We ran DFT (PBEsol) on W2IrPt (No. 123) and found that its energy of formation is -0.27 eV/atom.
When Va_{Ti}[0] (site 2 of 2) in ZrTi4NbN6 (No. 10) (24-atom cell) is calculated with DFT (r2SCAN), the density of states within about 0.4 eV of the Fermi level is 0.348 states/eV per atom.
We ran DFT (r2SCAN) on the (100) surface of Ti3Ga (Pmmn) (9.2 Å film) and found that its work function is 4.35 eV.
When InGa3NAs3 (No. 6) is calculated with DFT (r2SCAN), the density of states within about 0.4 eV of the Fermi level is 0.042 states/eV per atom.